## aqueous cleavage of the Si-Si bond of Si(BH3⁻)(SiH3)(OH)-SiH3 (a cluster model of silicon with boron) by F⁻, 1 M etchant, +3 explicit H2O, direct reaction, no adduct formed
r2SCAN-D4/SMD//B3LYP-D4 results
remark: this method missed its lab check; continuum solvation is poor at so high a charge
activation free energy at 25 °C (largest rise from the reactants or any earlier minimum): 86.7 kJ/mol
log10(k_Eyring/s⁻¹) per bond at 25 °C with 1 mol/L etchant: -2.4

## clean InP(110) surface after uptake of 12.2 F atoms/nm², removal of one surface atom as PF3(g), surface unit cell of 1.47 nm²
rev-vdW-DF2//r2SCAN+rVV10 results
remark: not checked against measurements; a rebuilt layer, which a real surface needn't reach; an upper bound
E_removal (easiest site found, any ligands from the surface): 1.33 eV

## amorphous In-Ga-Zn-O (In:Ga:Zn = 1:1:2), In atom (bonded to 5 O; 3.32 Å from the defect) at an O vacancy (charge +2; the missing O was bonded to 1 In and 3 Zn; nearest metals Zn at 2.0 Å, Zn at 2.0 Å, Zn at 2.3 Å, In at 2.4 Å and In at 3.3 Å)
HSE06 on r2SCAN geometries results
remark: such values missed their lab check, which had only other elements; a learned potential made the glass; includes a lasting rearrangement of the glass; the sign means little, as η is near 1
quadrupole coupling constant C_Q of ¹¹⁵In: -199 MHz

## dissociation of adsorbed OH into adsorbed H and O on Si-terminated Mo₅Si₃(110)
harmonic transition-state theory on optB88-vdW//rev-vdW-DF2 results
remark: the same calculation in rev-vdW-DF2 missed its lab check on barriers
log10 of the forward rate constant in s⁻¹ at 200 °C: 4.0
log10 of the forward rate constant in s⁻¹ at 300 °C: 5.6
log10 of the forward rate constant in s⁻¹ at 400 °C: 6.7
log10 of the reverse rate coefficient in s⁻¹ per surface site at 300 °C, for unit coverages of the reacting species: -1.4

## amorphous In-Ga-Zn-O (In:Ga:Zn = 2:1:1), O atom (bonded to 1 In and 2 Ga; 3.59 Å from the defect) at an O vacancy holding two H (charge 0; as two H on metals; the missing O was bonded to 1 In, 1 Ga and 1 Zn; nearest metals Zn at 1.5 Å, Ga at 2.0 Å, In at 2.2 Å, Ga at 2.8 Å and Zn at 3.7 Å)
r2SCAN meta-GGA results
remark: not checked against measurements; a learned potential made the glass; with the core hole its sign may differ
initial-state contribution to the O 1s binding energy shift from the average over O atoms in the defect-free film: 0.07 eV
ΔEB(O 1s, initial state) with respect to the same site in the defect-free cell: -0.17 eV

## chlorine-terminated m-HfO₂(1̄11) with a Cl surface density of 9.2 nm⁻², ligand transfer Cl* + Sn(acac)2 → acac* + SnCl(acac), which hands acac to a top Hf atom (originally bonded to 4 O and 3 Cl), surface unit cell of 1.31 nm²
rev-vdW-DF2//r2SCAN+rVV10 results
remark: r2SCAN+rVV10 missed its lab check on barriers; a lower path may exist; includes the strain of a crowded layer; the saddle may be that of another motion
activation energy from the adsorbed state: 1.16 eV
transition-state energy relative to the separated reactants: 0.55 eV
max_(i<j) (Ej − Ei) along the reaction path, including desorption: 1.16 eV

## amorphous In-Ga-Zn oxide (In:Ga:Zn = 2:2:1), Zn atom (neighbours O at 1.94, 1.97, 2.00 and 2.00 Å; nearest metal Ga at 3.05 Å; 2.59 Å from the defect) at interstitial H (charge +1; as a hydroxyl; nearest metals Zn at 2.4 Å, In at 2.4 Å, Zn at 2.6 Å, Ga at 2.7 Å and Zn at 2.9 Å)
HSE06 ΔSCF on r2SCAN geometries results
remark: not checked against measurements; a learned potential made the glass; without the cell's charged background, about 0.2 eV higher per unit of positive charge
Zn 2p core-level binding energy shift relative to the Zn average in the defect-free film: 0.30 eV

## gas-phase dissociative electron attachment e⁻ + Me2S → CH3SCH2⁻ (rearranged) + H, parent molecule: dimethyl sulfide
B2GP-PLYP-D3(BJ)//ωB97X-D3(BJ) results
remark: not checked against measurements
thermochemical threshold at 0 K: 1.67 eV

## Hf(N(CH3)2)2 adsorbed on Si-terminated HfSi(210) (axes b < c < a)
rev-vdW-DF2 results
shortest Hf–Si bond length between adsorbate and surface: 2.53 Å
shortest bond between an Hf atom of the adsorbate and an Hf atom of the surface: 3.04 Å
shortest N–Hf bond length between adsorbate and surface: 2.37 Å
maximum Hf–N bond distance in the adsorbate: 2.19 Å
intra-adsorbate C–N bond length: 1.47 Å
maximum Hf–C bond distance in the adsorbate: 2.70 Å

## CH3C(CH)O adsorbed on Al/Rh-terminated RhAl(110)
rev-vdW-DF2 results
remark: this method missed its lab check
formation energy referenced to gas-phase CH₄, H₂O and H₂: 2.54 eV

## clean (110) surface of tungsten, tricarbonyl(trimethylenemethane)ruthenium adsorbed on a full inhibitor layer of acetic acid (bound by AcOH → C2H3O2* + ½ H2; 7.4 per nm²), less one molecule per cell,, 1.48 nm² surface unit cell
r2SCAN+rVV10 results
remark: not checked against measurements
ΔE_ads for the molecularly adsorbed state (negative = stable): -0.34 eV

## amorphous In-Ga-Zn-O (In:Ga:Zn = 2:1:2), O atom (bonded to 2 In and 2 Zn at 1.96 to 2.17 Å), quenched structure 1, no defects
HSE06 on r2SCAN geometries results
remark: such values missed their lab check; a learned potential made the glass
oxygen-17 quadrupolar coupling C_Q: 1.99 MHz